α-cristobalite SiO$_2$(101) surface with 4.9 single silanol groups per nm², surface O atom (bonded to Si, and to Ta of the adsorbate; 0.1 Å above the adsorbate-free surface's top heavy atom) beside the adsorbed product of the step O-Ta(NMe2)4* + NH3 → O-Ta(NH2)(NMe2)3* + HNMe2 (earlier: Ta(NMe2)5 binds at O-H and loses NMe2 as HNMe2), coverage 0.61 per nm² | PBEsol ΔSCF on r2SCAN+rVV10 geometries (remark: its lab check passed, but had no case like this; the product may have lower forms) | E$_B$(O 1s) (adsorbate-free surface E$_{vac}$ = 0, calibrated to one experimental line) 536.46 eV | O 1s binding energy shift relative to the substrate peak -1.48 eV
OH-terminated m-HfO$_2$(001) (7.6 bridging OH nm⁻²), surface O atom (bonded to 2 Hf; accepting an H bond from N; 0.6 Å below the adsorbate-free surface's top heavy atom) beside reacted Zr(NMe2)4 (turned into C8H26N4Zr (with H2 from the slab, on O)), coverage 0.95 per nm² | PBEsol ΔSCF on r2SCAN+rVV10 geometries (remark: its lab check passed, but had no case like this; other products may be lower) | E$_B$(O 1s) (adsorbate-free surface E$_{vac}$ = 0, calibrated to one experimental line) 534.64 eV | O 1s binding energy shift relative to the substrate peak -0.77 eV